Relaxed structures from a DFT study of these cases:
- N on Si's site with added H near the interface of SiO2 on Si(001) (model 2)
- N on Si's site near the interface of SiO2 on Si(001) (model 2)

They can include metastable forms and reference structures, such as a clean host or a free molecule. Learned potentials proposed many of the starting structures, and made any amorphous part.

A periodic cell (H7NO84Si166, charge +2), relaxed in r2SCAN:
258
Lattice="12.1738 0 0 0 12.1738 0 0.0833 -0.0539 29.9199" pbc="T T T"
H 12.141 8.19 0.08
Si 9.069 6.944 0.204
Si 7.016 10.745 0.539
Si 4.111 5.255 0.663
O 7.865 7.933 0.686
Si 0.927 0.412 0.824
O 8.605 5.574 0.939
H 3.509 1.229 1.147
Si 10.061 3.012 1.1
O 3.878 6.804 1.084
Si 11.165 7.756 1.094
Si 4.897 1.755 1.22
Si 0.025 4.099 1.216
O 2.031 11.424 1.172
Si 10.9 11.646 1.274
Si 7.312 8.848 1.94
O 2.97 9.1 1.925
Si 6.136 0.049 2.215
Si 8.728 4.593 2.242
Si 1.123 2.336 2.308
Si 4.731 3.758 2.368
Si 3.538 7.651 2.431
Si 9.908 1.15 2.496
Si 12.051 6.067 2.468
Si 10.976 9.652 2.475
Si 2.498 10.567 2.478
Si 6.725 4.266 3.542
Si 5.589 8.001 3.535
Si 9.022 9.189 3.65
Si 4.352 11.499 3.638
Si 7.917 0.659 3.65
Si 2.953 3.006 3.684
Si 1.784 6.67 3.724
Si 10.27 5.459 3.832
Si 11.637 1.815 3.889
Si 0.611 10.229 3.858
Si 6.119 6.12 4.91
Si 3.66 1.163 4.99
Si 7.284 2.471 5.005
Si 4.933 9.715 5.036
Si 8.475 10.997 5.039
Si 2.386 4.832 5.064
Si 9.627 7.348 5.06
Si 10.956 3.655 5.173
Si 1.216 8.431 5.182
Si 0.021 12.11 5.158
Si 4.279 5.474 6.322
Si 1.886 0.563 6.44
Si 5.473 1.814 6.378
Si 9.091 3.031 6.435
Si 7.838 6.699 6.42
Si 3.095 9.095 6.431
Si 6.701 10.362 6.442
Si 10.315 11.541 6.446
Si 0.605 4.269 6.496
Si 11.486 7.885 6.453
Si 4.862 3.65 7.728
Si 6.06 -0.004 7.785
Si 9.689 1.201 7.792
Si 1.228 2.398 7.783
Si 8.477 4.869 7.773
Si 12.135 6.088 7.831
Si 3.67 7.262 7.761
Si 7.269 8.526 7.792
Si 10.928 9.725 7.811
Si 2.471 10.919 7.801
Si 11.565 1.771 9.125
Si 3.057 3.028 9.128
Si 6.666 4.245 9.14
Si 1.821 6.708 9.136
Si 0.623 10.316 9.145
Si 7.886 0.595 9.171
Si 10.291 5.459 9.153
Si 5.445 7.917 9.15
Si 9.097 9.105 9.155
Si 4.275 11.541 9.192
Si 3.644 1.203 10.52
Si 7.208 2.409 10.526
Si 10.895 3.594 10.45
Si 2.429 4.863 10.459
Si 6.089 6.1 10.477
Si 9.724 7.3 10.518
Si 1.23 8.519 10.539
Si 8.495 10.937 10.514
Si 12.172 12.13 10.51
Si 4.828 9.701 10.569
Si 9.093 2.953 11.834
Si 0.571 4.225 11.755
Si 4.265 5.49 11.819
Si 1.849 0.532 11.881
Si 7.886 6.73 11.868
Si 11.553 7.917 11.871
Si 6.668 10.366 11.874
Si 10.363 11.474 11.87
Si 5.402 1.846 11.973
Si 3.01 9.093 11.985
Si 1.188 2.412 13.092
Si 8.429 4.812 13.104
Si 12.129 6.029 13.12
Si 9.665 1.098 13.191
Si 7.344 8.601 13.244
Si 4.788 3.753 13.293
Si 3.664 7.211 13.282
Si 10.999 9.704 13.321
Si 5.991 12.142 13.277
Si 2.418 10.929 13.371
Si 11.577 1.72 14.419
Si 10.274 5.383 14.418
Si 1.802 6.363 14.546
Si 7.851 0.491 14.593
Si 2.809 3.31 14.565
Si 6.705 4.304 14.612
Si 5.527 7.96 14.564
Si 9.164 9.165 14.696
Si 0.627 10.257 14.777
Si 4.219 11.605 14.762
N 1.922 4.709 15.301
Si 10.895 3.525 15.707
Si 7.373 2.411 15.842
Si 9.541 7.121 15.828
Si 3.57 1.457 15.941
H 4.032 5.611 15.851
Si 6.521 6.289 15.932
Si 12.149 0.081 16.006
Si 1.256 8.238 16.006
Si 4.859 9.649 16.117
Si 8.498 10.971 16.154
O 8.052 6.688 16.474
Si 0.739 4.362 16.573
Si 4.512 6.204 17.137
Si 11.605 7.182 17.127
Si 10.1 0.266 17.228
Si 5.529 2.005 17.197
Si 9.326 2.573 17.174
Si 1.791 0.857 17.348
O 0.207 5.744 17.264
Si 3.294 8.269 17.335
Si 6.763 9.959 17.532
O 5.408 3.375 18.064
H 2.233 11.896 18.194
O 5.85 0.828 18.255
Si 1.521 3.009 18.334
O 9.095 3.384 18.595
Si 4.335 4.434 18.653
O 11.283 7.583 18.66
O 10.295 10.021 18.828
O 2.933 3.643 18.851
O 3.036 8.533 18.934
Si 5.997 11.581 19.003
Si 10.602 11.547 19.307
Si 7.251 8.424 19.398
O 0.441 3.184 19.534
O 6.284 7.103 19.516
O 8.822 7.981 19.524
Si 10.332 8.562 19.515
O 4.555 11.204 19.631
O 12.148 11.706 19.799
O 4.856 4.939 20.092
Si 8.935 3.171 20.204
O 7.052 11.683 20.224
O 8.021 1.872 20.451
Si 2.957 8.306 20.547
H 6.922 9.239 20.585
O 9.659 11.951 20.563
Si 5.403 6.345 20.678
O 2.411 0.008 20.754
O 10.382 2.863 20.833
O 1.462 7.843 20.942
O 11.06 8.777 20.93
Si 8.195 0.354 20.978
Si 11.979 2.891 20.999
O 8.259 4.432 20.962
O 4.11 7.263 21.026
Si 3.691 11.212 20.995
Si 0.832 0.005 21.108
O 3.204 9.708 21.292
O 0.36 1.48 21.531
Si 12.223 7.976 21.732
O 6.343 5.951 21.936
O 11.626 6.491 21.877
O 0.172 3.989 22.101
O 4.598 11.684 22.233
Si 7.376 4.742 22.303
O 0.634 11.173 22.328
H 8.046 0.251 22.43
O 6.625 3.371 22.744
Si 12.014 5.331 22.918
O 0.2 8.751 23.146
O 8.288 5.199 23.563
Si 0.067 10.314 23.557
O 4.97 1.567 23.732
O 1.16 5.804 23.701
Si 4.616 0.001 23.771
O 10.709 10.779 23.795
O 10.854 5.212 24.015
Si 6.12 2.623 24.093
O 3.159 11.921 24.422
Si 9.446 4.761 24.616
O 5.721 11.403 24.645
O 7.32 1.824 24.849
O 9.538 3.15 24.755
O 8.213 10.629 24.77
O 0.958 10.569 24.89
O 3.243 5.225 25.005
O 5.625 6.345 24.953
O 6.323 8.878 24.951
Si 9.727 11.093 25.039
O 5.494 3.739 25.067
Si 1.657 5.406 25.173
O 9.658 0.527 25.283
Si 6.736 10.385 25.35
Si 8.817 1.899 25.469
Si 4.75 5.093 25.488
Si 2.397 11.002 25.504
O 0.985 3.977 25.594
Si 6.053 7.597 25.878
O 3.3 9.711 25.883
O 9.215 5.46 26.065
O 1.279 6.613 26.193
O 10.309 10.168 26.23
O 2.925 2.455 26.544
O 7.385 7.248 26.728
O 0.462 1.56 26.823
Si 1.391 2.913 26.753
O 4.856 7.903 26.923
O 2.176 11.769 26.91
O 8.736 2.231 27.05
O 6.685 10.53 26.987
O 4.736 5.149 27.109
H 3.637 2.657 27.16
Si 8.287 6.024 27.264
Si 3.729 8.991 27.277
O 12.024 8.501 27.505
Si 1.095 7.428 27.581
Si 11.139 9.874 27.57
Si 0.91 0.236 27.675
O 7.317 4.815 27.765
O 2.431 8.285 27.933
O 12.014 11.212 27.857
O 5.448 2.916 28.089
O 1.162 3.696 28.138
Si 5.78 4.511 28.146
O 5.506 0.289 28.272
O 4.418 10.046 28.316
Si 5.827 10.862 28.344
O 9.285 0.151 28.515
O 9.156 6.588 28.523
Si 8.864 1.716 28.555
O 0.911 6.282 28.737
O 10.019 9.784 28.774
Si 5.863 1.67 29.045
O 1.266 0.745 29.182
O 7.453 1.8 29.34
Si 1.312 4.793 29.286
O 9.87 2.644 29.419
O 5.491 5.131 29.608
Si 9.393 11.083 29.584
O 2.874 4.736 29.772

A periodic cell (H7NO84Si166), relaxed in r2SCAN:
258
Lattice="12.1738 0 0 0 12.1738 0 0.0833 -0.0539 29.9199" pbc="T T T"
H 12.082 8.201 0.068
Si 9.034 6.979 0.231
Si 6.995 10.77 0.55
Si 4.059 5.266 0.672
O 7.814 7.962 0.676
Si 0.901 0.43 0.812
O 8.56 5.604 0.943
H 3.49 1.25 1.121
Si 10.017 3.032 1.09
O 3.794 6.813 1.065
Si 11.127 7.784 1.11
Si 4.875 1.779 1.226
Si 12.153 4.125 1.236
O 2.007 11.446 1.152
Si 10.874 11.668 1.261
O 2.933 9.125 1.896
Si 7.273 8.87 1.952
Si 6.11 0.076 2.222
Si 8.691 4.613 2.241
Si 1.092 2.357 2.299
Si 4.694 3.78 2.374
Si 3.488 7.674 2.42
Si 9.88 1.175 2.483
Si 12.011 6.096 2.481
Si 10.952 9.686 2.479
Si 2.469 10.592 2.468
Si 6.692 4.296 3.543
Si 5.538 8.028 3.507
Si 7.89 0.69 3.644
Si 8.987 9.221 3.632
Si 4.311 11.524 3.623
Si 2.912 3.033 3.683
Si 1.749 6.71 3.72
Si 10.225 5.487 3.832
Si 0.589 10.261 3.844
Si 11.604 1.84 3.879
Si 6.079 6.156 4.896
Si 3.631 1.193 4.983
Si 7.258 2.501 5.002
Si 4.892 9.742 5.022
Si 8.446 11.026 5.031
Si 2.345 4.868 5.055
Si 9.591 7.382 5.055
Si 10.927 3.684 5.164
Si 1.175 8.469 5.181
Si 12.17 12.143 5.15
Si 4.242 5.513 6.311
Si 1.849 0.601 6.43
Si 5.435 1.853 6.367
Si 9.062 3.068 6.43
Si 7.799 6.74 6.406
Si 11.452 7.93 6.443
Si 3.057 9.136 6.413
Si 6.653 10.396 6.414
Si 10.278 11.581 6.428
Si 0.571 4.31 6.491
Si 4.832 3.693 7.719
Si 3.63 7.309 7.744
Si 6.031 0.032 7.768
Si 9.664 1.237 7.786
Si 1.202 2.441 7.776
Si 8.445 4.911 7.76
Si 12.098 6.133 7.823
Si 7.229 8.569 7.772
Si 10.894 9.768 7.801
Si 2.444 10.963 7.792
Si 7.836 0.638 9.148
Si 11.529 1.824 9.112
Si 3.019 3.081 9.122
Si 6.635 4.289 9.125
Si 10.26 5.513 9.143
Si 1.791 6.759 9.129
Si 5.408 7.963 9.129
Si 9.054 9.164 9.132
Si 0.588 10.374 9.129
Si 4.234 11.6 9.177
Si 10.868 3.648 10.438
Si 12.157 0.015 10.504
Si 3.613 1.264 10.525
Si 7.175 2.447 10.512
Si 2.399 4.919 10.46
Si 6.056 6.15 10.454
Si 9.681 7.364 10.494
Si 1.199 8.578 10.528
Si 4.801 9.758 10.542
Si 8.469 10.989 10.499
Si 0.528 4.297 11.746
Si 9.048 2.996 11.793
Si 4.247 5.547 11.806
Si 7.851 6.787 11.834
Si 11.509 7.993 11.849
Si 10.334 11.542 11.846
Si 1.806 0.622 11.893
Si 6.631 10.424 11.852
Si 5.354 1.917 11.975
Si 2.989 9.172 11.967
Si 8.4 4.859 13.045
Si 1.158 2.514 13.121
Si 12.094 6.115 13.099
Si 9.672 1.165 13.169
Si 3.664 7.29 13.249
Si 7.324 8.66 13.214
Si 5.958 0.025 13.262
Si 4.738 3.828 13.323
Si 10.985 9.786 13.312
Si 2.402 11.009 13.367
Si 11.533 1.824 14.435
Si 10.207 5.414 14.361
Si 7.844 0.528 14.529
Si 1.784 6.494 14.474
Si 5.524 8.028 14.549
Si 2.725 3.454 14.599
Si 6.7 4.362 14.576
Si 9.145 9.213 14.662
Si 0.62 10.348 14.785
Si 4.188 11.7 14.775
N 1.835 4.887 15.308
Si 7.389 2.435 15.77
Si 10.864 3.622 15.761
H 4.039 5.604 15.832
Si 9.54 7.161 15.757
Si 6.534 6.344 15.897
Si 12.154 0.188 16.003
Si 3.548 1.598 15.954
Si 1.256 8.302 15.979
Si 4.843 9.711 16.114
Si 8.481 11.019 16.099
Si 0.518 4.84 16.502
O 8.056 6.762 16.458
Si 11.672 7.027 16.924
Si 5.563 2.092 17.135
Si 4.516 6.236 17.096
Si 10.095 0.26 17.189
Si 9.281 2.558 17.172
Si 3.292 8.293 17.314
Si 1.763 1.042 17.373
Si 6.757 10.068 17.523
O 5.649 3.511 17.949
O 1.058 4.31 17.942
O 5.807 0.935 18.244
H 2.223 12.088 18.221
O 11.438 7.274 18.545
O 8.918 3.22 18.645
Si 4.527 4.468 18.618
O 10.741 9.851 18.605
Si 1.739 3.048 18.695
O 3.287 3.471 18.905
O 3.055 8.517 18.933
Si 5.962 11.696 18.997
O 8.989 8.004 19.247
Si 10.684 11.385 19.163
Si 10.56 8.4 19.305
Si 7.438 8.523 19.301
O 6.434 7.243 19.516
O 4.511 11.324 19.631
O 12.152 11.774 19.763
O 5.071 5.017 20.035
O 1.118 2.989 20.18
Si 9.117 3.087 20.249
O 6.981 11.869 20.239
O 9.599 11.49 20.375
O 10.707 3.036 20.499
Si 3.042 8.3 20.543
H 7.303 9.333 20.533
Si 5.572 6.427 20.638
O 8.5 1.714 20.808
O 11.171 8.564 20.786
O 2.351 0.033 20.867
Si 8.33 0.123 20.998
O 4.255 7.312 21.009
O 1.59 7.763 21.014
Si 3.668 11.258 21.004
O 8.418 4.312 21.054
Si 12.108 2.775 21.242
Si 0.757 12.097 21.153
O 3.242 9.726 21.263
Si 0.115 7.817 21.687
O 0.11 1.263 21.788
O 11.755 6.295 21.811
O 6.52 5.992 21.883
O 0.583 10.911 22.206
O 4.593 11.71 22.242
Si 7.442 4.712 22.299
H 8.216 11.975 22.418
O 12.201 3.769 22.495
O 6.57 3.399 22.701
Si 12.007 5.272 23.024
O 0.1 8.581 23.128
Si 12.202 10.158 23.506
O 8.28 5.131 23.624
O 1.176 5.78 23.744
Si 4.609 0.01 23.781
O 4.979 1.576 23.775
O 10.696 10.699 23.774
Si 6.143 2.639 24.07
O 10.825 5.382 24.104
O 3.142 11.913 24.411
Si 9.462 4.773 24.675
O 5.71 11.405 24.657
O 7.399 1.861 24.756
O 9.65 3.164 24.784
O 0.967 10.468 24.798
O 8.205 10.643 24.791
O 5.603 6.365 24.941
O 3.26 5.168 25.018
O 6.324 8.884 24.971
Si 9.735 11.076 25.022
O 5.551 3.747 25.08
O 9.702 0.52 25.228
Si 1.682 5.391 25.213
Si 8.876 1.903 25.433
Si 6.729 10.395 25.372
Si 4.775 5.088 25.49
Si 2.366 10.964 25.459
O 0.985 3.976 25.631
Si 6.035 7.601 25.889
O 3.291 9.699 25.869
O 9.191 5.435 26.127
O 1.323 6.614 26.219
O 10.312 10.161 26.22
O 2.886 2.429 26.648
O 7.357 7.229 26.741
O 0.423 1.555 26.82
Si 1.351 2.908 26.802
O 4.838 7.91 26.93
O 2.101 11.736 26.851
O 8.733 2.207 27.013
O 6.673 10.544 27.003
O 4.756 5.169 27.106
H 3.604 2.7 27.231
Si 8.265 6.023 27.313
Si 3.714 9.005 27.28
O 12.01 8.498 27.498
Si 1.091 7.436 27.6
Si 11.113 9.866 27.58
Si 0.878 0.225 27.665
O 7.308 4.812 27.826
O 2.415 8.313 27.946
O 11.981 11.207 27.866
O 5.408 2.935 28.101
O 1.069 3.698 28.169
Si 5.761 4.523 28.177
O 5.478 0.307 28.265
O 4.398 10.07 28.305
Si 5.812 10.881 28.364
O 9.26 0.154 28.497
Si 8.847 1.721 28.535
O 9.137 6.62 28.545
O 0.897 6.293 28.748
O 9.98 9.787 28.764
Si 5.836 1.682 29.051
O 1.259 0.741 29.158
O 7.431 1.82 29.303
Si 1.27 4.798 29.314
O 9.843 2.66 29.397
O 5.449 5.159 29.621
Si 9.367 11.096 29.586
O 2.848 4.718 29.745

A periodic cell (H7NO84Si166, charge +1, net moment 1 μB), relaxed in r2SCAN:
258
Lattice="12.1738 0 0 0 12.1738 0 0.0833 -0.0539 29.9199" pbc="T T T"
H 12.104 8.178 0.071
Si 9.046 6.94 0.217
Si 7.02 10.742 0.555
Si 4.096 5.246 0.666
O 7.833 7.929 0.672
Si 0.916 0.411 0.835
O 8.579 5.571 0.946
H 3.505 1.223 1.138
Si 10.047 3.009 1.11
O 3.854 6.795 1.068
Si 11.142 7.751 1.102
Si 4.891 1.75 1.228
Si 0.011 4.094 1.227
O 2.026 11.422 1.154
Si 10.894 11.642 1.278
O 2.962 9.096 1.899
Si 7.3 8.836 1.951
Si 6.131 0.048 2.225
Si 8.715 4.587 2.249
Si 1.115 2.333 2.317
Si 4.722 3.754 2.372
Si 3.522 7.647 2.422
Si 9.903 1.148 2.501
Si 12.036 6.064 2.474
Si 10.973 9.65 2.48
Si 2.492 10.563 2.466
Si 6.717 4.262 3.55
Si 5.567 7.998 3.517
Si 9.012 9.183 3.636
Si 4.336 11.492 3.628
Si 7.91 0.656 3.652
Si 2.943 3.004 3.69
Si 1.777 6.675 3.714
Si 10.255 5.456 3.835
Si 0.614 10.223 3.843
Si 11.629 1.81 3.895
Si 6.106 6.12 4.904
Si 3.657 1.159 4.989
Si 7.281 2.466 5.011
Si 4.921 9.71 5.032
Si 8.471 10.988 5.035
Si 2.372 4.836 5.061
Si 9.619 7.346 5.061
Si 10.949 3.653 5.175
Si 1.204 8.43 5.181
Si 0.024 12.103 5.154
Si 4.27 5.475 6.319
Si 1.876 0.56 6.436
Si 5.461 1.812 6.377
Si 9.086 3.03 6.44
Si 7.829 6.699 6.414
Si 11.483 7.888 6.447
Si 3.085 9.094 6.42
Si 6.686 10.355 6.426
Si 10.306 11.536 6.432
Si 0.598 4.271 6.497
Si 4.857 3.653 7.729
Si 6.062 -0.009 7.779
Si 9.694 1.193 7.788
Si 1.226 2.398 7.783
Si 8.469 4.87 7.773
Si 12.124 6.09 7.83
Si 3.661 7.268 7.756
Si 7.261 8.524 7.785
Si 10.922 9.723 7.806
Si 2.47 10.919 7.799
Si 11.554 1.774 9.121
Si 3.046 3.031 9.129
Si 6.66 4.248 9.14
Si 1.819 6.711 9.134
Si 5.441 7.917 9.146
Si 9.091 9.11 9.147
Si 0.613 10.329 9.137
Si 7.872 0.595 9.155
Si 10.289 5.463 9.153
Si 4.265 11.544 9.184
Si 3.645 1.207 10.523
Si 7.219 2.407 10.521
Si 10.897 3.597 10.451
Si 2.425 4.869 10.466
Si 6.083 6.106 10.479
Si 9.716 7.305 10.515
Si 1.226 8.528 10.531
Si 8.495 10.939 10.502
Si 12.175 12.137 10.517
Si 4.831 9.707 10.563
Si 9.082 2.962 11.822
Si 0.562 4.233 11.756
Si 4.264 5.494 11.821
Si 1.84 0.554 11.889
Si 7.885 6.737 11.863
Si 11.555 7.926 11.867
Si 6.668 10.377 11.868
Si 10.345 11.492 11.861
Si 5.4 1.847 11.96
Si 3.009 9.107 11.978
Si 1.215 2.446 13.12
Si 8.444 4.822 13.098
Si 12.15 6.046 13.126
Si 9.681 1.116 13.193
Si 7.342 8.612 13.236
Si 5.998 -0.023 13.277
Si 4.808 3.754 13.293
Si 3.668 7.224 13.282
Si 10.986 9.715 13.311
Si 2.42 10.942 13.37
Si 11.579 1.749 14.413
Si 10.268 5.416 14.4
Si 1.822 6.382 14.54
Si 7.853 0.514 14.588
Si 2.851 3.329 14.573
Si 6.713 4.308 14.594
Si 5.529 7.978 14.558
Si 9.155 9.186 14.698
Si 0.61 10.281 14.764
Si 4.22 11.611 14.764
N 2.027 4.772 15.381
Si 10.925 3.58 15.701
Si 9.484 7.118 15.816
Si 7.387 2.427 15.852
Si 6.47 6.278 15.883
Si 12.151 0.109 16.005
Si 3.589 1.47 15.956
Si 1.256 8.254 15.981
Si 4.864 9.653 16.12
Si 8.5 10.998 16.15
Si 0.8 4.288 16.531
O 8.004 6.682 16.475
Si 4.477 6.218 17.11
Si 11.545 7.291 17.078
Si 10.105 0.301 17.222
Si 5.545 2.011 17.206
Si 9.346 2.613 17.163
Si 3.287 8.265 17.318
Si 1.801 0.844 17.357
O 0.252 5.741 17.453
Si 6.771 9.982 17.534
O 5.429 3.394 18.063
H 2.251 11.885 18.201
O 5.837 0.848 18.295
Si 1.55 2.992 18.336
H 0.144 5.533 18.4
O 9.127 3.433 18.591
Si 4.341 4.448 18.621
O 11.306 7.583 18.661
O 10.364 10.035 18.792
O 2.951 3.639 18.862
O 3.005 8.512 18.922
Si 6.005 11.59 19.014
Si 10.623 11.57 19.286
Si 7.273 8.452 19.393
O 0.433 3.353 19.491
O 6.333 7.115 19.527
O 8.854 8.02 19.52
Si 10.361 8.596 19.51
O 4.571 11.172 19.645
O 12.163 11.735 19.802
O 4.859 4.964 20.061
Si 8.953 3.185 20.189
O 7.046 11.698 20.251
O 8.057 1.872 20.416
Si 2.958 8.295 20.534
O 9.665 11.925 20.548
H 6.952 9.254 20.592
Si 5.423 6.356 20.66
O 2.438 0.012 20.754
O 10.406 2.874 20.814
O 1.472 7.795 20.939
O 11.101 8.814 20.915
Si 8.215 0.361 20.969
Si 12 2.963 20.961
O 8.278 4.433 20.968
O 4.136 7.283 21.013
Si 3.699 11.194 21
Si 0.859 0.052 21.092
O 3.162 9.702 21.281
O 0.45 1.567 21.437
Si 0.072 8.006 21.736
O 6.343 5.938 21.927
O 11.599 6.542 21.907
O 0.167 4.051 22.079
Si 7.377 4.735 22.301
O 4.6 11.637 22.251
H 8.088 0.289 22.425
O 0.616 11.285 22.355
O 6.635 3.355 22.727
Si 11.997 5.369 22.934
O 0.255 8.819 23.119
O 8.275 5.194 23.568
Si 0.075 10.372 23.558
O 4.983 1.552 23.704
O 1.14 5.84 23.716
Si 4.625 -0.013 23.779
O 10.702 10.782 23.792
O 10.834 5.217 24.018
Si 6.12 2.616 24.08
O 3.167 11.932 24.437
Si 9.431 4.757 24.627
O 5.727 11.401 24.662
O 7.316 1.827 24.849
O 9.533 3.147 24.752
O 8.212 10.619 24.775
O 5.615 6.341 24.948
O 0.955 10.616 24.897
O 5.478 3.737 25.034
O 3.233 5.233 24.984
O 6.318 8.872 24.955
Si 9.723 11.09 25.045
Si 1.651 5.418 25.181
O 9.651 0.525 25.278
Si 6.738 10.375 25.368
Si 8.813 1.897 25.476
Si 4.737 5.087 25.479
Si 2.398 11.024 25.523
O 0.971 3.987 25.581
Si 6.039 7.59 25.881
O 3.281 9.721 25.896
O 9.198 5.455 26.071
O 1.283 6.619 26.208
O 10.315 10.164 26.226
O 2.922 2.514 26.516
O 7.368 7.238 26.731
O 0.458 1.568 26.817
Si 1.378 2.928 26.75
O 4.833 7.897 26.912
O 2.182 11.798 26.924
O 6.69 10.516 26.999
O 8.736 2.232 27.051
O 4.723 5.135 27.095
H 3.609 2.595 27.186
Si 8.267 6.014 27.278
Si 3.721 8.995 27.288
O 12.022 8.504 27.505
Si 1.091 7.43 27.601
Si 11.135 9.877 27.578
Si 0.902 0.249 27.685
O 7.294 4.799 27.754
O 12.015 11.216 27.844
O 2.425 8.292 27.947
O 5.426 2.9 28.084
O 1.137 3.708 28.129
Si 5.758 4.495 28.145
O 5.511 0.281 28.27
O 4.423 10.042 28.318
Si 5.838 10.853 28.367
O 9.273 0.152 28.512
O 9.136 6.575 28.531
Si 8.858 1.718 28.562
O 0.908 6.281 28.747
O 10.011 9.792 28.769
Si 5.853 1.662 29.053
O 1.246 0.762 29.188
O 7.443 1.812 29.333
Si 1.298 4.786 29.301
O 9.863 2.647 29.42
O 5.471 5.123 29.599
Si 9.387 11.09 29.595
O 2.866 4.715 29.763
